Simulation summary

HISS predicts that elpasolite K₂NaCrF₆ (110) (5.8 Å film) has a net magnetic moment μ of 0.30 μB/atom.

HSE06 gives Mn₂NiO₈ (P-3) a net magnetic moment μ of 0.18 μB/atom.

vdW-DF-cx predicts that CsK₂Cr₃Te₆ (C2/m) has a net magnetic moment μ of 0.75 μB/atom.

HSE06 gives Mn₂ZrWO₈ (010) (Cmmm) (10.5 Å film) (remark: not the ground state) a net magnetic moment μ of 0.67 μB/atom.

r2SCAN gives Fe₈Al₂Si (001) (C2/m) (15.8 Å film) a net magnetic moment μ of 1.66 μB/atom.

PBEsol gives Ti₂Co₃Al₂ (R3m) (remark: doubtful: two programs disagree under PBEsol) a net magnetic moment μ of 0.22 μB/atom.

HSE06 predicts that RhPt₂Zn (10-10) (R-3m) (7.9 Å film) (remark: doubtful) has a net magnetic moment μ of 0.43 μB/atom.

HISS gives YbMn₂Ge₂ (I4/mmm) a net magnetic moment μ of 1.55 μB/atom.

LDA predicts that IrRh₂Ni₅ (I4/mmm) has a net magnetic moment μ of 0.38 μB/atom.

MS2 gives Sr2FeRuO6 (Fm-3m) a net magnetic moment μ of 0.77 μB/atom.

PBEsol gives TaCrAlC (10-10) (P6₃mc) (7.7 Å film) a net magnetic moment μ of 0.09 μB/atom.

HSE06 predicts that KGdTe₄ (100) (P4/nbm) (13.5 Å film) has a net magnetic moment μ of 1.17 μB/atom.